When Br_i in rhombohedral Zr4MoC5 (R-3m) is calculated with r²SCAN (remark: with one C atom pushed out of its site, with the framework broken), the Eb of one added Br atom is -2.42 eV.